First-principles data

- Cd5ZnS5Te (P3m1, trigonal): r²SCAN calculated energy band gap 0.18 eV
- Cd2SeTe (P3m1), +1.5% shear strain between [0001] and [11-20]: MACE-MPA-0+D3(BJ) (machine-learned potential) ΔE vs. the undeformed cell 0.225 meV/atom, σ_shear 0.148 GPa
- Ta3V2Ni (Cmmm, orthorhombic): PBEsol DOS within ~0.2 eV of EF 1.165 states/eV per atom
- Cd3Hg4SSe6 (Cm, monoclinic): PET-MAD-S 1.6 (machine-learned potential) GH 13.71 GPa, VRH Young's modulus 37.56 GPa, Poisson's ratio νH in the Hill approximation 0.370, longitudinal wave velocity of the polycrystalline aggregate 3.133 km s⁻¹, polycrystalline shear wave velocity 1.423 km s⁻¹, Debye temperature from elastic wave velocities 155.8 K